We ran DFT-r2SCAN on Ti3MoGa2 in P4/mmm and found that its energy of formation is -0.43 eV per atom.
When TaNiB3 in Cmcm is calculated with DFT-r2SCAN, the quadrupole coupling size (Ni) is 19.2 MHz and the highest NQR line (Ni) is 9.82 MHz.
When KNaMg2Si4O10F2 in C2/m is calculated with DFT-r2SCAN, the shear modulus is 28.6 GPa, the Young's modulus is 75.9 GPa, the Poisson ratio is 0.33, the density is 2.90 g/cm³, the hydrostatic bulk modulus is 56.1 GPa and the universal anisotropy index is 20.
When LaCuGe3 in P2/m is calculated with DFT-r2SCAN, the field gradient Vzz (La) is 1.51 ×10²¹ V/m², the field gradient's asymmetry (La) is 0.89, the quadrupole coupling size (La) is 7.53 MHz, the highest NQR line (La) is 1.47 MHz, the field gradient Vzz (Cu) is -0.98 ×10²¹ V/m² and the field gradient's asymmetry (Cu) is 0.66.
When Am4Cm6O19 in Cm is calculated with DFT-r2SCAN, the mean Bader basin volume (Am) is 15.0 Å³, the mean Bader basin volume (Cm) is 16.1 Å³ and the mean Bader basin volume (O) is 12.8 Å³.
When Au12Ge in Im-3 is calculated with DFT-r2SCAN, the states at the Fermi level per eV per atom of its element (Au 5d) is 0.11, the states at the Fermi level per eV per atom of its element (Ge 4s) is 0.097 and the states at the Fermi level per eV per atom of its element (Ge 4p) is 0.69.
We ran r2SCAN+rVV10 shifted to the HSE06 gap on CsGd2CuTeS3 in Cmcm and found that its theoretical onset above band gap is 0.63 eV, its onset of direct absorption at 10 per μm is 3.13 eV, its direct absorption at 589 nm is 0.00 per μm and its efficiency of an ideal solar cell 0.5 μm thick by direct absorption is 7.3 %.
When cobalt metaborate in C2/c is calculated with r2SCAN+U, the elastic constant (C46) is -28.2 GPa.